First-principles data

| crystal | system | functional | remark | result |
|---|---|---|---|---|
| In-Ga-O in the amorphous phase (In:Ga at. ratio 3:1) | O atom (bonded to 4 In; 3.38 Å from the defect) at interstitial H (charge -1; as H on metal; nearest metals In at 1.8 Å, In at 2.2 Å, In at 2.5 Å, In at 3.0 Å and In at 3.1 Å) | r²SCAN | such values missed their lab check; a learned potential made the glass; usually not the lowest form at this charge | quadrupole coupling C_Q of ¹⁷O 3.05 MHz; field-gradient asymmetry η 0.54 |
| In-Ga-O in the amorphous phase (In:Ga at. ratio 2:1) | O atom (bonded to 2 In and 1 Ga; 3.16 Å from the defect) at an O vacancy holding one H (charge +1; as H on metal; the missing O was bonded to 1 In and 2 Ga; nearest metals Ga at 2.1 Å, Ga at 2.5 Å, In at 3.1 Å, Ga at 3.2 Å and Ga at 3.6 Å) | r²SCAN | such values missed their lab check; a learned potential made the glass | quadrupole coupling C_Q of ¹⁷O 4.84 MHz; field-gradient asymmetry η 0.24 |
| InGaZnO₄ in the amorphous state | O atom (bonded to 1 In and 2 Ga; 3.87 Å from the defect) at interstitial H (charge -1; as a hydroxyl; nearest metals Ga at 2.4 Å, Ga at 2.6 Å, Zn at 2.9 Å, In at 2.9 Å and Zn at 3.0 Å) | HSE06 on r2SCAN geometries | such values missed their lab check; a learned potential made the glass; it may ionize in a larger cell; metals trap two of the electrons, and in HSE06 such forms are almost never as stable as charge +1; includes a lasting rearrangement of the glass | quadrupole coupling C_Q of ¹⁷O 5.52 MHz |
| amorphous In-Ga-Zn oxide (In:Ga:Zn = 2:2:1) | O atom (bonded to 1 In, 1 Ga and 1 Zn at 1.84 to 2.09 Å), defect-free, quenched sample 5 | r2SCAN with semicore states | such values missed their lab check; a learned potential made the glass | quadrupole coupling C_Q of ¹⁷O 4.70 MHz |
| In-Zn-O in the amorphous phase (In:Zn at. ratio 5:1) | O atom (bonded to 2 In and 2 Zn; 3.46 Å from the defect) at interstitial H (charge +1; as a hydroxyl; nearest metals In at 2.6 Å, In at 2.7 Å, In at 2.7 Å, In at 2.8 Å and In at 3.0 Å) | LAK on r2SCAN geometries | such values missed their lab check; a learned potential made the glass | quadrupole coupling C_Q of ¹⁷O -2.49 MHz |
| Ga₂O₃ in the amorphous state | O atom (neighbours Ga at 1.82 Å (which has 4 O), Ga at 1.92 Å (5 O), Ga at 1.98 Å (4 O); 2.71 Å from the defect) at an O vacancy holding one H (charge +1; as H on metal; the missing O was bonded to 3 Ga; nearest metals Ga at 1.8 Å, Ga at 2.0 Å, Ga at 2.9 Å, Ga at 3.0 Å and Ga at 3.4 Å) | HSE06 on r2SCAN geometries | such values missed their lab check; a learned potential made the glass | quadrupole coupling C_Q of ¹⁷O 5.81 MHz; field-gradient asymmetry η 0.77 |
| a-InGaZnO (In:Ga:Zn = 1:2:1) | O atom (bonded to 2 In and 1 Ga at 1.86 to 2.16 Å), melt-quench model no. 2, without defects | r²SCAN | such values missed their lab check; a learned potential made the glass | quadrupole coupling C_Q of ¹⁷O 5.10 MHz; field-gradient asymmetry η 0.47 |
| In-Zn-O in the amorphous phase (In:Zn at. ratio 1:3) | O atom (bonded to 1 In and 3 Zn at 1.93 to 2.16 Å), melt-quench model no. 2, without defects | r²SCAN | such values missed their lab check; a learned potential made the glass | quadrupole coupling C_Q of ¹⁷O -1.80 MHz; field-gradient asymmetry η 0.72 |
| amorphous In-Ga-Zn oxide (In:Ga:Zn = 2:1:1) | O atom (bonded to 2 In and 2 Zn; to 2 In and 1 Zn without the defect; 2.66 Å from the defect) at an O vacancy holding one H (charge -1; as H on metal; the missing O was bonded to 3 In and 1 Zn; nearest metals Ga at 1.6 Å, In at 1.7 Å, In at 2.4 Å, Zn at 3.0 Å and In at 3.6 Å) | LAK on r2SCAN geometries | such values missed their lab check; a learned potential made the glass; metals trap two of the electrons, and in HSE06 such forms are almost never as stable as charge +1 | quadrupole coupling C_Q of ¹⁷O -2.86 MHz |
| amorphous In2O3 | O atom (bonded to 3 In; to 4 In without the defect; 2.83 Å from the defect) at an O vacancy (charge +2; the missing O was bonded to 4 In; nearest metals In at 2.2 Å, In at 2.3 Å, In at 2.3 Å, In at 2.7 Å and In at 3.6 Å) | r²SCAN | such values missed their lab check; a learned potential made the glass; includes a lasting rearrangement of the glass | quadrupole coupling C_Q of ¹⁷O 5.42 MHz; field-gradient asymmetry η 0.47 |
| a-InGaZnO (In:Ga:Zn = 5:1:6) | O atom (of a hydroxyl; neighbours In at 2.15 Å (which has 6 O), In at 2.19 Å (6 O), In at 2.37 Å (5 O); H at 0.971 Å; 0.97 Å from the defect) at interstitial H (charge +1; as a hydroxyl; nearest metals In at 2.6 Å, In at 2.6 Å, In at 2.7 Å, In at 2.8 Å and Zn at 3.5 Å) | r²SCAN | such values missed their lab check; a learned potential made the glass; includes a lasting rearrangement of the glass | quadrupole coupling C_Q of ¹⁷O -6.88 MHz; field-gradient asymmetry η 0.27 |
| a-InGaZnO (In:Ga:Zn = 3:1:1) | O atom (bonded to 3 In and 1 Zn; 3.42 Å from the defect) at an O vacancy holding two H (charge 0; as two H on metals; the missing O was bonded to 2 In and 2 Zn; nearest metals Zn at 1.9 Å, In at 2.2 Å, Zn at 2.5 Å, In at 2.5 Å and Zn at 3.0 Å) | HSE06 on r2SCAN geometries | such values missed their lab check; a learned potential made the glass | quadrupole coupling C_Q of ¹⁷O 1.75 MHz |
| amorphous In-Ga-Zn oxide (In:Ga:Zn = 2:1:3) | O atom (bonded to 1 In and 3 Zn; to 1 In, 1 Ga and 2 Zn without the defect; 3.84 Å from the defect) at an O vacancy (charge 0; the missing O was bonded to 1 In, 1 Ga and 2 Zn; nearest metals Zn at 1.7 Å, In at 1.7 Å, Ga at 2.0 Å, Zn at 2.4 Å and Zn at 3.5 Å) | LAK on r2SCAN geometries | such values missed their lab check; a learned potential made the glass; it may ionize in a larger cell; includes a lasting rearrangement of the glass; the sign means little, as η is near 1 | quadrupole coupling C_Q of ¹⁷O 1.41 MHz |
| amorphous In-Ga-Zn oxide (In:Ga:Zn = 5:1:3) | O atom (bonded to 2 In, 1 Ga and 1 Zn; 2.66 Å from the defect) at an O vacancy holding one H (charge +1; as H on metal; the missing O was bonded to 1 Ga and 2 Zn; nearest metals Ga at 1.8 Å, Zn at 2.0 Å, Zn at 2.3 Å, Zn at 2.9 Å and Zn at 3.2 Å) | LAK on r2SCAN geometries | such values missed their lab check; a learned potential made the glass; the sign means little, as η is near 1 | quadrupole coupling C_Q of ¹⁷O -1.55 MHz |
| In-Zn-O in the amorphous phase (In:Zn at. ratio 1:2) | O atom (bonded to 2 In and 2 Zn; 2.41 Å from the defect) at interstitial H (charge -1; as H on metal; nearest metals Zn at 1.7 Å, Zn at 1.7 Å, Zn at 1.8 Å, Zn at 2.8 Å and In at 3.2 Å) | LAK on r2SCAN geometries | such values missed their lab check; a learned potential made the glass; it may ionize in a larger cell; usually not the lowest form at this charge | quadrupole coupling C_Q of ¹⁷O 2.39 MHz |
| a-InGaZnO (In:Ga:Zn = 1:3:2) | O atom (bonded to 1 In and 3 Zn at 1.93 to 2.14 Å), melt-quench model no. 3, without defects | r2SCAN with semicore states | such values missed their lab check; a learned potential made the glass | quadrupole coupling C_Q of ¹⁷O -3.06 MHz |
| a-InGaZnO (In:Ga:Zn = 1:1:2) | O atom (bonded to 2 Ga and 1 Zn; 3.11 Å from the defect) at an O vacancy (charge 0; the missing O was bonded to 1 In and 2 Ga; nearest metals Ga at 1.5 Å, Ga at 1.6 Å, In at 2.3 Å, Zn at 3.1 Å and Ga at 3.4 Å) | LAK on r2SCAN geometries | such values missed their lab check; a learned potential made the glass | quadrupole coupling C_Q of ¹⁷O 3.55 MHz |
| a-InGaZnO (In:Ga:Zn = 2:1:2) | O atom (bonded to 1 Ga and 3 Zn at 1.91 to 2.16 Å), melt-quench model no. 2, without defects | r2SCAN with semicore states | such values missed their lab check; a learned potential made the glass | quadrupole coupling C_Q of ¹⁷O -1.98 MHz |
| a-InGaZnO (In:Ga:Zn = 1:1:4) | O atom (bonded to 1 Ga and 2 Zn; 3.63 Å from the defect) at interstitial H (charge -1; as a hydroxyl; nearest metals Zn at 2.5 Å, Zn at 2.6 Å, In at 2.7 Å, In at 2.8 Å and Zn at 2.9 Å) | r²SCAN | such values missed their lab check; a learned potential made the glass; it may ionize in a larger cell; metals trap two of the electrons, and in HSE06 such forms are almost never as stable as charge +1 | quadrupole coupling C_Q of ¹⁷O 3.58 MHz; field-gradient asymmetry η 0.64 |
| a-InGaZnO (In:Ga:Zn = 1:4:1) | O atom (bonded to 2 Ga and 1 Zn at 1.84 to 2.01 Å), melt-quench model no. 2, without defects | HSE06 on r2SCAN geometries | such values missed their lab check; a learned potential made the glass | quadrupole coupling C_Q of ¹⁷O 5.46 MHz |
| a-InGaZnO (In:Ga:Zn = 10:1:1) | O atom (bonded to 5 In; to 4 In without the defect; 3.07 Å from the defect) at an O vacancy (charge 0; the missing O was bonded to 3 In; nearest metals In at 1.3 Å, In at 1.9 Å, In at 2.5 Å, In at 3.6 Å and In at 3.6 Å) | LAK on r2SCAN geometries | such values missed their lab check; a learned potential made the glass; includes a lasting rearrangement of the glass | quadrupole coupling C_Q of ¹⁷O -1.25 MHz |
| a-InGaZnO (In:Ga:Zn = 3:2:1) | O atom (bonded to 1 In, 1 Ga and 1 Zn; 2.90 Å from the defect) at an O vacancy (charge 0; the missing O was bonded to 2 In and 2 Ga; nearest metals In at 2.1 Å, In at 2.1 Å, Ga at 2.1 Å, Ga at 2.4 Å and In at 3.5 Å) | LAK on r2SCAN geometries | such values missed their lab check; a learned potential made the glass | quadrupole coupling C_Q of ¹⁷O 4.23 MHz |
| In-Zn-O in the amorphous phase (In:Zn at. ratio 1:5) | O atom (bonded to 1 In and 3 Zn; 2.01 Å from the defect) at an O vacancy holding two H (charge +2; as one H on metal and a hydroxyl; the missing O was bonded to 1 In and 3 Zn; nearest metals Zn at 1.9 Å, Zn at 2.2 Å, In at 2.3 Å, Zn at 2.8 Å and Zn at 3.1 Å) | HSE06 on r2SCAN geometries | such values missed their lab check; a learned potential made the glass | quadrupole coupling C_Q of ¹⁷O -2.60 MHz |